Simulation summary

BaZn2InSn, (100) slab, ~9 Å thick, indexed on the ordered crystal's axes, outermost In replaced by Tl
functional: r2SCAN meta-GGA
remark: doubtful
D(E) averaged from about 0.2 eV below to about 0.2 eV above E_F: 0.383 states/eV per atom

SrPtIn (10-10) surface in P-62m, 19.7 Å thick layer
functional: r2SCAN+SOC
D(E) averaged from about 0.2 eV below to about 0.2 eV above E_F: 0.519 states/eV per atom

D019 MoIr3 (10-10) surface, 4.7 Å thick layer
functional: r2SCAN meta-GGA
D(E) averaged from about 0.2 eV below to about 0.2 eV above E_F: 1.096 states/eV per atom

Ca2AgGaN (001) surface in P21/m, 14.7 Å thick layer
functional: DFT (PBEsol)
D(E) averaged from about 0.2 eV below to about 0.2 eV above E_F: 0.375 states/eV per atom

Ti2Cr (101) surface in I4/mmm, 8.7 Å thick layer
functional: r2SCAN+rVV10
D(E) averaged from about 0.2 eV below to about 0.2 eV above E_F: 1.480 states/eV per atom

BaMg5Ga2 in Immm
functional: DFT (PBEsol)
D(E) averaged from about 0.2 eV below to about 0.2 eV above E_F: 0.414 states/eV per atom
shear modulus (VRH average): 25.66 GPa
Young's modulus (Voigt–Reuss–Hill average): 63.08 GPa
Hill-averaged Poisson ratio: 0.229
longitudinal wave speed c_L in a polycrystal: 4.652 km/s
polycrystalline shear wave velocity: 2.758 km/s

Ti2MoAl in P4/mmm, (110) surface, 6.8 Å film
functional: r2SCAN+SOC
D(E) averaged from about 0.2 eV below to about 0.2 eV above E_F: 1.006 states/eV per atom

La3Mn2N5 (010) surface in Immm, 7.5 Å thick layer
functional: HSE06 hybrid DFT
remark: not the ground state
D(E) averaged from about 0.2 eV below to about 0.2 eV above E_F: 0.117 states/eV per atom
spin polarisation near the Fermi level: 11.53 %
max. atomic spin moment m_s: 3.042 μB

Ni2CuIn2 in P3m1, (11-20) surface, 8.4 Å film
functional: DFT (PBEsol)
D(E) averaged from about 0.2 eV below to about 0.2 eV above E_F: 0.628 states/eV per atom

SrCaAuZn in Amm2
functional: r2SCAN meta-GGA
D(E) averaged from about 0.2 eV below to about 0.2 eV above E_F: 0.632 states/eV per atom
average Fermi velocity: 4.374 10⁵ m/s

Ti5MoMn6 (001) surface in Immm, 6.2 Å thick layer
functional: DFT (PBEsol)
D(E) averaged from about 0.2 eV below to about 0.2 eV above E_F: 1.167 states/eV per atom
spin polarisation near the Fermi level: -37.82 %
max. atomic spin moment m_s: 1.829 μB

Ba2ZnAl2 in Immm
functional: r2SCAN meta-GGA
D(E) averaged from about 0.2 eV below to about 0.2 eV above E_F: 0.801 states/eV per atom

V2MnRu3 (101) surface in P4/mmm, 8.5 Å thick layer
functional: DFT (PBEsol)
remark: not the ground state
D(E) averaged from about 0.2 eV below to about 0.2 eV above E_F: 1.021 states/eV per atom
spin polarisation near the Fermi level: -10.24 %
max. atomic spin moment m_s: 3.592 μB

Al (10-11) surface in R-3m, 12.2 Å thick layer
functional: DFT-LDA
D(E) averaged from about 0.2 eV below to about 0.2 eV above E_F: 0.430 states/eV per atom

Ti2NbRh3 in P4/mmm
functional: optB88-vdW
D(E) averaged from about 0.2 eV below to about 0.2 eV above E_F: 0.978 states/eV per atom

La6CSb2, (111) film, about 12 Å thick (on the ordered crystal's own axes), with Gd for the outermost La
functional: DFT (PBEsol)
D(E) averaged from about 0.2 eV below to about 0.2 eV above E_F: 1.367 states/eV per atom
spin polarisation near the Fermi level: -19.03 %
max. atomic spin moment m_s: 6.857 μB

Cu7Al3 in C2/m
functional: HSE06 hybrid DFT
D(E) averaged from about 0.2 eV below to about 0.2 eV above E_F: 0.209 states/eV per atom

Ta2NbO6 in P42/mnm, (001) surface, 13.0 Å film
functional: DFT (PBEsol)
D(E) averaged from about 0.2 eV below to about 0.2 eV above E_F: 0.495 states/eV per atom

CrIr2Rh in I-4m2
functional: r2SCAN+rVV10
D(E) averaged from about 0.2 eV below to about 0.2 eV above E_F: 0.879 states/eV per atom
average Fermi velocity: 4.509 10⁵ m/s
spin polarisation near the Fermi level: 21.17 %
max. atomic spin moment m_s: 2.307 μB

CrIrNi, (010) film, about 8 Å thick (on the ordered crystal's own axes), with V for the outermost Cr
functional: r2SCAN meta-GGA
D(E) averaged from about 0.2 eV below to about 0.2 eV above E_F: 0.938 states/eV per atom

SrCa2Zn2Ga2 in R-3m
functional: r2SCAN meta-GGA
D(E) averaged from about 0.2 eV below to about 0.2 eV above E_F: 0.347 states/eV per atom

Au3Zn in P-6m2
functional: DFT (PBEsol)
D(E) averaged from about 0.2 eV below to about 0.2 eV above E_F: 0.306 states/eV per atom
average Fermi velocity: 9.726 10⁵ m/s
shear modulus (VRH average): 27.68 GPa
Young's modulus (Voigt–Reuss–Hill average): 78.39 GPa
elastic tensor component C11: 177.2 GPa
elastic tensor component C12: 143.3 GPa

SrLa4Pt4, (100) slab, with a thickness of about 10 Å, orientation given in the ordered crystal's own axes
functional: HSE06 hybrid DFT
D(E) averaged from about 0.2 eV below to about 0.2 eV above E_F: 0.511 states/eV per atom

Ti5PtZn2 (100) surface in I4/mmm, 3.8 Å thick layer
functional: DFT (PBEsol)
D(E) averaged from about 0.2 eV below to about 0.2 eV above E_F: 1.844 states/eV per atom

Co2BiO6 in P-31m
functional: DFT (PBEsol)
D(E) averaged from about 0.2 eV below to about 0.2 eV above E_F: 0.615 states/eV per atom
spin polarisation near the Fermi level: -50.67 %
shear modulus (VRH average): 76.83 GPa
Young's modulus (Voigt–Reuss–Hill average): 194.4 GPa
elastic tensor component C11: 291.9 GPa
elastic tensor component C12: 117.8 GPa

Au5In2 in C2/c, (001) surface, 3.8 Å film
functional: HISS
D(E) averaged from about 0.2 eV below to about 0.2 eV above E_F: 0.205 states/eV per atom

La2GaAl5 in Amm2, (010) surface, 9.9 Å film
functional: DFT (PBEsol)
remark: doubtful
D(E) averaged from about 0.2 eV below to about 0.2 eV above E_F: 0.651 states/eV per atom

Hf2GeN (11-20) surface in P63/mmc, 8.0 Å thick layer
functional: DFT (PBEsol)
D(E) averaged from about 0.2 eV below to about 0.2 eV above E_F: 0.431 states/eV per atom

NiAu2 (001) surface in C2/m, 6.7 Å thick layer
functional: HISS
D(E) averaged from about 0.2 eV below to about 0.2 eV above E_F: 0.217 states/eV per atom
spin polarisation near the Fermi level: -3.12 %
max. atomic spin moment m_s: 0.987 μB

Ag (311) surface, 7.3 Å thick layer
functional: DFT (PBEsol)
D(E) averaged from about 0.2 eV below to about 0.2 eV above E_F: 0.265 states/eV per atom

Ru6Pt in R-3m
functional: r2SCAN-L
D(E) averaged from about 0.2 eV below to about 0.2 eV above E_F: 1.144 states/eV per atom

Zr4InSiC2 in P-6m2
functional: r2SCAN meta-GGA
D(E) averaged from about 0.2 eV below to about 0.2 eV above E_F: 0.359 states/eV per atom